DFT-PBEsol run on Mg2WO5 (Cmcm) finished: energy at which optical absorption first reaches 10 per micrometre = 3.575 eV, reflectance (589 nm) = 14.45 %, n(589 nm) = 2.226, k at 589 nm = 0.000, n(193 nm) = 1.376, k at 193 nm = 0.752
DFT (r2SCAN) run on Mn₃Co₄Ga (P4/mmm, tetragonal) (remark: doubtful) finished: density of electronic states g(E) within roughly 0.2 eV on either side of the Fermi level = 0.848 states/eV per atom, spin polarization around the Fermi energy = 42.88 %
OFR2 run on Pb₃SnHgTe₅ (R3m, rhombohedral) finished: cell volume per atom = 32 Å^3/atom
r2SCAN+rVV10 run on CH₈N₄O₄S (P1̄, triclinic), under 2 GPa pressure finished: cell volume per atom = 8 Å^3/atom
mBEEF run on Ti4PtNiAl6 (Imm2) finished: calculated band-gap energy = 0.0 eV
hybrid DFT (HSE06) run on CaAg6Ge2 (P4/mmm) finished: density of electronic states g(E) within roughly 0.2 eV on either side of the Fermi level = 0.220 states/eV per atom
DFT (r2SCAN) run on O3-NaNiO2 (R-3m) finished: calculated band-gap energy = 0.0 eV
DFT (r2SCAN) run on K₄InBrCl₄ (Cm, monoclinic), +1.2% (001) biaxial strain (remark: doubtful) finished: me* = 0.67 m_e
DFT (LDA) run on C18H12Br4 (P-1) finished: direction-averaged hole mass mh (harmonic mean) = 0.552 m_e
DFT (r2SCAN) run on SnGeSi₃ (Imm2, orthorhombic) finished: a-axis lattice constant = 4.029 Å, unit cell dimension b = 20.14 Å, lattice constant c = 5.724 Å, ρ = 3.941 g/cm^3, mean distance to the closest neighbouring atom = 2.423 Å
vdW-DF-cx run on Ti₂CoPtSi₂ (R3m, rhombohedral) (remark: doubtful: it includes the strain energy of another functional's geometry) finished: E_form = -0.5 eV/atom
rev-vdW-DF2 run on VTi₃Te₈ (R3̄m, rhombohedral) finished: density of electronic states g(E) within roughly 0.4 eV on either side of the Fermi level = 0.646 states/eV per atom, spin polarization around the Fermi energy = 16.35 %, highest spin moment of any atom = 1.089 μB